{"compound": "gas-phase dipolar dissociation MoF5(NiPr2) + e⁻ → MoF5⁻ + NiPr2⁺ (rearranged) + e⁻", "method": "r2SCAN-D4//ωB97X-D3(BJ)", "remark": "not checked against measurements", "thermodynamic energy threshold E_thr at 0 K [eV]": 4.04}
{"compound": "amorphous ternary oxide containing gallium and zinc in a mole ratio of 1 to 2", "system": "O atom (neighbours Zn at 1.95 Å (which has 4 O), Zn at 1.95 Å (4 O), Zn at 1.99 Å (3 O), Zn at 2.06 Å (4 O); 2.98 Å from the defect) at an O vacancy (charge 0; the missing O was bonded to 1 Ga and 2 Zn; nearest metals Zn at 1.3 Å, Ga at 1.6 Å, Zn at 1.7 Å, Zn at 3.4 Å and Ga at 3.5 Å), 1 eV line broadening, absolute energy scale set by the measured peak of ZnO", "method": "LAK with a full core hole on r2SCAN geometries", "remark": "such values missed their lab check; a learned potential made the glass", "O K-edge onset energy (σ = 0.25 Mb) [eV]": 531.71, "normalized first moment of the O K-edge XAS spectrum over 528–548 eV [eV]": 538.84, "position of the 1st of 3 absorption peaks at the O K edge [eV]": 534.0, "O K-edge XAS peak position (peak 2 of 3) [eV]": 537.2, "E_peak (O K-edge absorption, peak 3 of 3) [eV]": 539.7}
{"compound": "dissociation of adsorbed Hf(NH)F3 into adsorbed HfNF3 and H on the Hf/N-terminated HfN(100) surface", "method": "r2SCAN+rVV10//rev-vdW-DF2", "remark": "the same calculation in rev-vdW-DF2 missed its lab check; the barrier may be too low, as DFT didn't follow the whole path", "barrier height from the adsorbed reactant to the transition state [eV]": 1.49}
{"compound": "4H-SiC", "space_group": "P63mc", "system": "interstitial Au, 4H polytype, charge 0, spin 1/2, about C1 symmetry, nucleus: C with 4 Si at 1.83 to 1.90 Å, 1.83 Å from the atom with the most spin", "method": "hybrid DFT (HSE06)", "remark": "this charge is never the stable one", "¹³C Fermi contact term a [MHz]": 30.8, "anisotropic ¹³C HFC A_aniso (A∥ = A_iso + 2A_aniso) [MHz]": 4.23, "atomic spin population (Voronoi partitioning) [electrons]": 0.045, "l = 0 projected spin population in the atom's PAW sphere [electrons]": 0.005, "integrated p spin density inside the atomic PAW sphere [electrons]": 0.018}
{"compound": "clean Cu2O(111) slab", "system": "C atom (bonded to 3 H and O) of intact adsorbed MeOH, coverage 0.81 × 10¹⁴ cm⁻²", "method": "r2SCAN ΔSCF on r2SCAN+rVV10 geometries", "remark": "not checked against measurements; another termination may be more stable; the surface is metastable, as it has a lower form; includes a rearrangement of the slab", "initial-state part of the C 1s shift (relative to C bonded to 3 H and O in gaseous MeOH) [eV]": 1.44}
{"compound": "amorphous ternary oxide containing gallium and zinc in a mole ratio of 2 to 1", "system": "O atom (bonded to 3 Ga; 3.24 Å from the defect) at an O vacancy (charge +2; the missing O was bonded to 2 Ga and 1 Zn; nearest metals Zn at 1.9 Å, Ga at 2.5 Å, Ga at 2.8 Å, Ga at 2.8 Å and Ga at 3.2 Å)", "method": "LAK on r2SCAN geometries", "remark": "such values missed their lab check; a learned potential made the glass", "¹⁷O QCC (C_Q) [MHz]": 4.88}
{"compound": "amorphous In-Ga-Zn oxide (In:Ga:Zn = 1:4:1)", "system": "O atom (bonded to 1 In, 1 Ga and 1 Zn at 1.79 to 2.26 Å), defect-free, quenched sample 5", "method": "r2SCAN with semicore states", "remark": "such values missed their lab check; a learned potential made the glass", "¹⁷O QCC (C_Q) [MHz]": 5.50}
{"compound": "interstitial Rh atom in normal-density a-SiO2 generated by bond switching", "system": "defect charge +1, ensemble average over cells", "method": "HSE06 on r2SCAN geometries", "remark": "not checked against measurements; the glass is a bond-switching model", "barrier for 10 Å migration out of its deepest site [eV]": 0.59}
{"compound": "SiH4* + F* → SiH3* + HF* on NbSi2(10-12) (Si termination, precovered with 16.3 F per nm²)", "system": "surface cell area 1.53 nm²", "method": "r2SCAN+rVV10//rev-vdW-DF2", "remark": "not checked against measurements; the surface itself rearranges; it may split as it lands; the layer rearranges into a higher form than its reference, and a lower one may exist; the layer has a lower arrangement that the search missed; may include a further rebuilding of the surface", "reaction energy with each species adsorbed separately [eV]": 1.45}
{"compound": "free-standing (100) ZnO slab (bct, P42/mnm) comprising 6 cation layers", "system": "2×1 slab with H2O adsorbed on both sides, 4 per 36 Å² on each, indexed to a 5.5 × 5.5 × 3.3 Å cell", "method": "one-shot HSE06 on r2SCAN+rVV10 orbitals and geometries", "remark": "the same calculation in r2SCAN+rVV10 missed its lab check", "surface energy per unit area (mean of both faces, relative to the crystal and free H2O at 0 K) [J/m²]": -0.78, "total-energy change on adsorption per H2O added to the pristine slab (negative if stabilizing) [eV]": -0.807}
{"compound": "α-cristobalite SiO2(101) with 4.9 single silanols per nm²", "system": "band of the O-H stretch of hydrogen-bonded OH bonded to Si (one mode per cell) at the reacting site before the step O-MoCl4* + H2O → O-MoCl3(OH)* + HCl (earlier: MoCl5 binds at O-H and loses Cl as HCl), 1.6 nm² cell", "method": "rev-vdW-DF2", "remark": "such values missed their lab check in r2SCAN+rVV10", "harmonic vibrational wavenumber ν̃ [cm⁻¹]": 3485}
{"compound": "amorphous-phase LaAlO3", "system": "reaction Al-O + CH3OH → Al-OCH3 + H-O of one molecule with one Al-O bond, at a single typical bond 1.81 Å long, where the attacked aluminum has 4 Al–O bonds and the leaving oxygen has 2 O–Al and 2 O–La bonds, the reacting one at 94°, 97° and 158° to the others", "method": "r2SCAN+rVV10", "remark": "a learned potential made the glass; other bonds change too", "ZPE(pre-reaction complex) − ZPE(free molecule) − ZPE(empty glass) [eV]": 0.10}
{"compound": "adsorbate-free α-Al2O3(0001)", "system": "etch step PF3(g) → F (on 1 Al) + PF2 (on 1 Al and 1 O), with the surface's Al-O parted (PF3 breaking its P-F bond), 1.37 nm² surface cell", "method": "rev-vdW-DF2//r2SCAN+rVV10", "remark": "not checked against measurements", "E_ads of the reactant (negative if bound) [eV]": -0.73, "ΔE (separated reactants → product) [eV]": -1.97}
{"compound": "GeH(GeH3)(OH)-GeH3 as a germanium cluster model, Ge-Ge bond oxidized by CH3CO3H(aq) with HF(aq)", "system": "extra explicit H2O: 3, etchant: 1 M and preassociated, oxidation: multistep", "method": "ωB97M-V/C-PCM//B3LYP-D4", "remark": "this method missed its lab check; the vibrations don't confirm a saddle", "first transition-state free energy with respect to infinitely separated reactants (germanium–oxygen bond formation and hydrogen transfer, 25 °C) [kJ/mol]": 58.5}
{"compound": "clean In0.5Ga0.5As(110) slab", "system": "surface As atom (bonded to Ga and In, and to O of the adsorbate; 1.1 Å above the adsorbate-free surface's top heavy atom) beside intact adsorbed O2, coverage 0.69 × 10¹⁴ cm⁻²", "method": "r2SCAN ΔSCF on r2SCAN+rVV10 geometries", "remark": "its lab check passed, but had no case like this; the alloy is an ordered stand-in; its calibration, in a metal, may not carry over; a bond of the surface opens", "As 3d5/2 BE (vs. E_vac of the adsorbate-free surface, one-point calibration to experiment) [eV]": 46.25}
{"compound": "N on Si's site near the interface of HfO2 on Si(001)", "system": "2.1 Å into the Si from interface 1, the upper (001) face of Si against HfO2", "method": "DFT (r2SCAN)", "remark": "one site in one model; includes a wider rearrangement of the stack; the same calculation in HSE06 missed its lab check", "0/-1 trap level above the silicon valence band edge [eV]": 0.51}
{"compound": "Au segregated at the Σ5 (310)[001] symmetric tilt grain boundary in bcc Mo", "system": "1 solute atom per 0.78 nm²", "method": "DFT (PBEsol)", "remark": "the same calculation in r2SCAN missed its lab check", "minimum segregation energy over all sites, relative to a substitutional site in bulk Mo (negative if bound) [eV]": -0.87}
{"compound": "the reaction Al(N(CH3)2)F2* → AlF2* + N(CH3)2* on Al-terminated Ni2Al3(10-11)", "method": "optB88-vdW//rev-vdW-DF2", "remark": "the same calculation in rev-vdW-DF2 missed its lab check; the barrier may be far too high, as the path may not begin at the reactant's lowest pose", "barrier height from the adsorbed reactant to the transition state [eV]": 1.12, "transition-state energy referenced to the vapour-phase reactant [eV]": -1.89}
{"compound": "alpha-quartz GeO2", "space_group": "P3_121, no. 152", "system": "interstitial nickel atom (Ni_{i})", "method": "DD-RSH-CAM", "remark": "a lower state may be missing; this method missed its lab check on levels", "no-phonon line energy for hole trapping by the defect in charge state +1 [eV]": 5.98, "E_rel (h⁺ capture at q = +1) [eV]": 1.37, "mean phonon energy ħω for hole capture at q = +1 [meV]": 62, "lower bound on the Huang–Rhys factor S for hole capture in charge state +1": 22.0, "classical NMP hole-capture barrier (initial charge state +1) [eV]": 3.87, "luminescence band maximum for radiative capture of a hole by the defect with charge +1 [eV]": 4.60}
{"compound": "the reaction BH2OC(CH3)(CHC(CH3)(O))* → acac* + BH2* on Rh(100)", "system": "acac: acetylacetonate", "method": "optB88-vdW//rev-vdW-DF2", "remark": "the same calculation in rev-vdW-DF2 missed its lab check; further bonds break past the saddle", "transition-state energy referenced to the vapour-phase reactant [eV]": -1.25}
{"compound": "the reaction HF* → F* + H* on Ru(0001) precovered with 11.8 F per nm²", "system": "1.02 nm² cell", "method": "rev-vdW-DF2", "remark": "this method missed its lab check on clean surfaces' barriers", "transition-state energy relative to the separately adsorbed products [eV]": 0.61, "transition-state energy referenced to the vapour-phase reactant [eV]": 1.06}
{"compound": "amorphous ternary oxide containing indium and zinc in a mole ratio of 1 to 5", "system": "O atom (bonded to 2 In and 2 Zn; 3.80 Å from the defect) at an O vacancy holding one H (charge +1; as H on metal; the missing O was bonded to 4 Zn; nearest metals Zn at 1.9 Å, Zn at 2.0 Å, Zn at 2.1 Å, Zn at 3.1 Å and Zn at 3.1 Å)", "method": "DFT (r2SCAN)", "remark": "such values missed their lab check; a learned potential made the glass", "¹⁷O QCC (C_Q) [MHz]": -3.10, "quadrupolar asymmetry parameter η_Q": 0.30}
{"compound": "conversion of adsorbed Ir(CH2CHCHCH2) and adsorbed oxygen into adsorbed Ir(CH2CHCHCH) and adsorbed OH on Ir(100)", "method": "RPBE//rev-vdW-DF2", "remark": "this method puts whole depositions too far uphill", "reaction energy with each species adsorbed separately [eV]": -0.05}
{"compound": "BN", "space_group": "F-43m, no. 216", "system": "beryllium–vacancy complex (Be_{B}–Va_{N}), charge +1, spin 1/2, about C3v symmetry, nucleus: B with 4 N at 1.55 to 1.57 Å, 2.57 Å from the atom with the most spin, mean of 3 alike, the lower in isotropic coupling's size of 2 such", "method": "PBEsol on HSE06 geometries", "¹¹B Fermi contact term A_iso [MHz]": 2.48, "axial part b of the boron-11 hyperfine tensor (where A∥ = a + 2b) [MHz]": 0.67, "atomic spin population (Voronoi partitioning) [electrons]": 0.003}
{"compound": "greenockite (CdS)", "system": "scandium substitutional on cadmium (Sc_{Cd})", "method": "HSE06 + a hydrogenic model with r2SCAN's band mass", "remark": "less sure for a partly filled d or f shell; this method missed its lab check", "(0/1+) donor level above the valence band [eV]": 2.20, "(0/1+) donor level below the conduction band [eV]": 0.03}
{"compound": "OH-terminated β-Ga2O3(010) with 5.8 terminal OH/nm² plus 5.8 bridging OH/nm²", "system": "reaction O-SnBr3* + H2O → O-SnBr2(OH)* + HBr (co-reactant's ligand exchange; following O-H* + SnBr4 → O-SnBr3* + HBr; the grafted Sn is bonded to one O and two OH of the surface), 1.37 nm² surface cell", "method": "r2SCAN+rVV10", "remark": "the saddle covers only part of the step", "transition-state interatomic distance of the H–Br bond made in the reaction [Å]": 2.19, "transition-state interatomic distance of the Sn–O bond made in the reaction [Å]": 2.30, "R(O-H) in the transition-state geometry, bond broken [Å]": 0.99, "R(Sn-Br) in the transition-state geometry, bond broken [Å]": 3.14, "lower bound on ν‡ (imaginary mode, absolute value) [cm⁻¹]": 69}
{"compound": "interstitial La atom in densified a-SiO2", "system": "charge state 0, ground-state site in each structural model, averaged over models", "method": "DFT (r2SCAN)", "remark": "not checked against measurements; the glass is a bond-switching model", "dissolution energy relative to bulk La [eV]": 0.04, "solution energy (atomic La reference) [eV]": -3.89}
{"compound": "oxygen-vacancy–nitrogen complex near the interface of an amorphous Al2O3 film on amorphous InGaZnO4", "system": "2.0 Å into the a-Al2O3 from interface 2", "method": "HISS", "remark": "one site in one model; a lower structure may be missing; the passivant doesn't stay bonded at the defect; includes a wider rearrangement of the stack; an unsure charge correction; its depth differs with its charge; not checked against measurements", "reaction energy of passivation with N2 as the atomic reservoir, E_F at midgap of amorphous InGaZnO4 (negative if exothermic) [eV]": 2.96, "reaction energy for passivating the defect with NH3 and liberating 3/2 H2, Fermi level at the middle of the amorphous InGaZnO4 band gap (exothermic negative) [eV]": 4.18}
{"compound": "SiI2(CH3)(N(CH3)2)(g) + HI(g) → SiI3N(CH3)2(g) + CH4(g)", "method": "r2SCAN-D4//ωB97X-D3(BJ)", "enthalpy change of the reaction at 298 K [kJ/mol]": -63.6}
{"compound": "amorphous ternary oxide containing indium and gallium in a mole ratio of 1 to 2", "system": "O atom (bonded to 1 In and 2 Ga at 1.84 to 2.17 Å), quenched structure 4, no defects", "method": "r2SCAN with semicore states", "remark": "such values missed their lab check; a learned potential made the glass", "¹⁷O QCC (C_Q) [MHz]": 6.02}
{"compound": "amorphous mixed oxide of indium, gallium and zinc in the atomic proportions 2:1:3", "system": "O atom (bonded to 4 Zn at 1.93 to 2.04 Å), quenched structure 7, no defects", "method": "r2SCAN with semicore states", "remark": "such values missed their lab check; a learned potential made the glass", "¹⁷O QCC (C_Q) [MHz]": -2.50}
{"compound": "mono-H-terminated Si(111), one H per top-layer Si", "system": "etch step (*Si)2SiI2 + I(g) → (*Si)SiI3 + *Si• (I• breaking the Si-Si back bond; once the site has reacted with 1 HI), 1.15 nm² surface cell", "method": "r2SCAN+rVV10", "remark": "this method missed its lab check on barriers; a barrierless path may exist; a lower path may exist; its electronic state is in doubt; semilocal DFT tends to lower or remove radicals' barriers; the path was followed in a higher electronic state; without the halogen atom's spin-orbit coupling", "E_TS relative to the separated reactants [eV]": 0.09}